ScZrN2 in P63/mmc
functional: r2SCAN+rVV10, for the best-conducting or the mean polarisation
remark: above a zero of ε1 at 0.45 eV that is too damped to count
energy ħω_pl of the lowest plasma resonance (highest-conductivity or mean polarisation): 1.65 eV

tetragonal Li₄CuHgGe₂ in P4̄m2, tetragonal
functional: r2SCAN+rVV10, for the best-conducting or the mean polarisation
remark: above a zero of ε1 at 1.62 eV that is too damped to count
energy ħω_pl of the lowest plasma resonance (highest-conductivity or mean polarisation): 13.61 eV

monoclinic LiY₂S₃ in C2/m, monoclinic
functional: r2SCAN, for the best-conducting or the mean polarisation
energy ħω_pl of the lowest plasma resonance (highest-conductivity or mean polarisation): 1.74 eV

trigonal Zr₄C₃Br₂ in P3̄m1, trigonal
functional: r2SCAN, for the best-conducting or the mean polarisation
remark: above a zero of ε1 at 1.67 eV that is too damped to count
energy ħω_pl of the lowest plasma resonance (highest-conductivity or mean polarisation): 19.99 eV

cubic In₃O₄ in Fd3̄m, cubic
functional: r2SCAN, for the best-conducting or the mean polarisation
energy ħω_pl of the lowest plasma resonance (highest-conductivity or mean polarisation): 2.06 eV

rhombohedral PtAlO₂ in R3̄m, rhombohedral
functional: r2SCAN, for the best-conducting or the mean polarisation
remark: above a zero of ε1 at 2.20 eV that is too damped to count
energy ħω_pl of the lowest plasma resonance (highest-conductivity or mean polarisation): 5.35 eV

cubic Mg₂NiGa in F4̄3m, cubic
functional: r2SCAN, for the best-conducting or the mean polarisation
energy ħω_pl of the lowest plasma resonance (highest-conductivity or mean polarisation): 1.36 eV

tetragonal LiTiO₂ in I4₁/amd, tetragonal
functional: r2SCAN, for the best-conducting or the mean polarisation
remark: above a zero of ε1 at 0.37 eV that is too damped to count
energy ħω_pl of the lowest plasma resonance (highest-conductivity or mean polarisation): 2.40 eV

rhombohedral CuZnSe₂ in R3m, rhombohedral
functional: r2SCAN, for the best-conducting or the mean polarisation
energy ħω_pl of the lowest plasma resonance (highest-conductivity or mean polarisation): 1.87 eV

SrMg2Cd3 in P6/mmm
functional: r2SCAN, for the best-conducting or the mean polarisation
remark: above a zero of ε1 at 1.19 eV that is too damped to count
energy ħω_pl of the lowest plasma resonance (highest-conductivity or mean polarisation): 8.95 eV

orthorhombic MgHf₂N₃ in Immm, orthorhombic
functional: r2SCAN, for the best-conducting or the mean polarisation
energy ħω_pl of the lowest plasma resonance (highest-conductivity or mean polarisation): 2.34 eV

cubic TaTc in Pm3̄m, cubic
functional: r2SCAN, for the best-conducting or the mean polarisation
remark: above a zero of ε1 at 0.89 eV that is too damped to count
energy ħω_pl of the lowest plasma resonance (highest-conductivity or mean polarisation): 15.76 eV

CuAlOTe in P4/nmm
functional: r2SCAN+rVV10, for the best-conducting or the mean polarisation
remark: above a zero of ε1 at 1.95 eV that is too damped to count
energy ħω_pl of the lowest plasma resonance (highest-conductivity or mean polarisation): 11.94 eV

AgCuZnAlSe4 in I-4
functional: r2SCAN+rVV10, for the best-conducting or the mean polarisation
energy ħω_pl of the lowest plasma resonance (highest-conductivity or mean polarisation): 1.51 eV

rhombohedral Li₂BaEr₄Te₆ in R3m, rhombohedral
functional: r2SCAN, for the best-conducting or the mean polarisation
remark: above a zero of ε1 at 1.85 eV that is too damped to count
energy ħω_pl of the lowest plasma resonance (highest-conductivity or mean polarisation): 13.73 eV

tetragonal ScGa₂Al in P4/mmm, tetragonal
functional: r2SCAN, for the best-conducting or the mean polarisation
remark: above a zero of ε1 at 1.13 eV that is too damped to count
energy ħω_pl of the lowest plasma resonance (highest-conductivity or mean polarisation): 14.98 eV